| Formula | Space group | Case | Functional | Remark | Result |
|---|---|---|---|---|---|
| GaBiO4 | Cmmm | shear strain of +2.25% between the [100] and [001] directions | DFT (LDA) | doubtful | lowest q = 0 optical phonon frequency ν_opt (minus sign if imaginary) 25.32 cm⁻¹ |
| NbCoMo4 | Cmmm | - | DFT (r2SCAN) | - | mass per unit volume 9.638 g/cc; mean nearest-neighbour (NN) spacing 2.691 Å; a-axis lattice constant 4.458 Å; b-axis lattice constant 9.362 Å; c-axis lattice parameter 4.422 Å; mean Co-site bond distance (CN = 8) 2.729 Å |
| Pt3Se4Te2 | P3m1 | at 2 GPa | r2SCAN+rVV10 | - | electronic density of states near the Fermi level (within about 0.2 eV) 0.299 states/eV per atom |
| ScIr2In | P4/mmm | - | rMS-RPBEl | - | electronic density of states near the Fermi level (within about 0.2 eV) 0.197 states/eV per atom; average electron speed at the Fermi level 5.836 10⁵ m/s |
| Sc3CoPt2 | P4/mmm | - | PBEsol+DMFT | - | maximum dynamically screened moment of a d shell in the paramagnetic state 0.467 μ_B; largest instantaneous d-shell moment m_inst 1.490 μ_B; effective mass enhancement 1.439 |
| Mg2SnSiAs4 | I-4 | - | BEEF-vdW | - | volume per atom 27 Å3/atom |
| LaCuO2 | Pmma | - | vdW-DF2 | - | lowest q = 0 optical phonon frequency ν_opt (minus sign if imaginary) -118.5 cm⁻¹ |
| Na2CsNbO4 | I-42m | - | DFT (r2SCAN) | - | static relative permittivity 6 |